Calculations on an extra Mg atom in amorphous HfO2 (charge +2, mean over cells) with DFT-r2SCAN (remark: not checked against measurements; a learned potential made the glass; a lower path may be missing) yield an Em for migration 10 Å away from the lowest-energy site of 2.83 eV.

With HSE06 on r2SCAN geometries, we obtain for an Ni atom dissolved interstitially in amorphous MgAl2O4 (charge state 0, averaged over cells) (remark: not checked against measurements; a learned potential made the glass; an electronic state is unsure) an Em for migration 10 Å away from the lowest-energy site of 2.22 eV.

With HSE06 on r2SCAN geometries, we obtain for a single W interstitial in amorphous SiOₓ, x = 1.5 (charge state +1, averaged over cells) (remark: not checked against measurements; the glass is a bond-switching model) an Em for migration 10 Å away from the lowest-energy site of 2.77 eV.

With DD-PBE0 on r2SCAN geometries, we obtain for an Rh atom dissolved interstitially in amorphous Hf2Si2O5N2 (charge state 0, averaged over cells) (remark: not checked against measurements; a learned potential made the glass) an Em for migration 10 Å away from the lowest-energy site of 1.92 eV.

With HSE06 on r2SCAN geometries, we obtain for an Ir atom dissolved interstitially in amorphous Sc2O3 (charge state +1, averaged over cells) (remark: not checked against measurements; a learned potential made the glass; a saddle is unconfirmed; a lower path may be missing) an Em for migration 10 Å away from the lowest-energy site of 3.64 eV.

With DD-PBE0 on r2SCAN geometries, we obtain for one additional Mo atom in a low-density amorphous SiO2 network (charge state +1, averaged over cells) (remark: not checked against measurements; the glass is a bond-switching model) an Em for migration 10 Å away from the lowest-energy site of 0.62 eV.

With PBEsol on r2SCAN geometries, we obtain for an extra Ru atom in hydrogenated amorphous silicon carbonitride (SiCN:H) with 39% H (charge 0, mean over cells) (remark: not checked against measurements; the glass is a bond-switching model; a lower path may be missing) an Em for migration 10 Å away from the lowest-energy site of 2.95 eV.

With DD-PBE0 on r2SCAN geometries, we obtain for an W atom dissolved interstitially in amorphous HfAl2O5 (charge state +4, averaged over cells) (remark: not checked against measurements; a learned potential made the glass; a saddle is unconfirmed; a lower path may be missing) an Em for migration 10 Å away from the lowest-energy site of 6.62 eV.

Calculations on an extra Rh atom in amorphous La2O3 (charge +1, mean over cells) with HSE06 on r2SCAN geometries (remark: not checked against measurements; a learned potential made the glass; a lower path may be missing; the glass settles at the lowest site, which raises the barrier; an electronic state is unsure) yield an Em for migration 10 Å away from the lowest-energy site of 2.84 eV.

Calculations on an Co atom dissolved interstitially in amorphous ZrSiO4 (charge state +2, averaged over cells) with PBEsol on r2SCAN geometries (remark: not checked against measurements; a learned potential made the glass) yield an Em for migration 10 Å away from the lowest-energy site of 1.62 eV.